rVV10 run on BiSbSeTe2 (space group R-3m), sheet, 1 layer finished: formation energy = -0.15 eV per atom
r2SCAN+SOC run on HfTiSn (space group P-62m) finished: formation energy = -0.40 eV per atom
DFT-r2SCAN run on LaZnPS (space group R-3m) finished: formation energy = -1.38 eV per atom
DFT (LDA) run on Cu2CdGeSe4 (space group Pmn2_1) (remark: doubtful: it includes the strain energy of another functional's geometry) finished: formation energy = -0.20 eV per atom
DFT (LDA) run on Rb2CaZn2Se3S (space group Cm) finished: formation energy = -1.25 eV per atom
r2SCAN+D3(BJ) run on Ta2AgF12 (space group P-1) finished: formation energy = -3.00 eV per atom
DFT-PBEsol run on Pb4CdS5 (space group I4) finished: formation energy = -0.55 eV per atom
DFT-r2SCAN run on PtNi2Ag3O6 (space group C2/m) finished: formation energy = -0.73 eV per atom